Calculated properties

- carborundum (#186), substitutional O on the C site at the C-core vacancy-type Frank partial, 4H, 1/4[0001] Burgers vector, ⟨11-20⟩ line, (0001) fault, lowest core configuration found, one defect per 12.3 Å of dislocation line: HSE06 on r2SCAN geometries (remark: the same calculation in r2SCAN missed its lab check in Si) binding energy to the dislocation (positive if they attract, Fermi level 0.74 eV above the valence band) 1.29 eV, binding energy to the dislocation (positive if they attract, Fermi level 2.27 eV above the valence band) 3.35 eV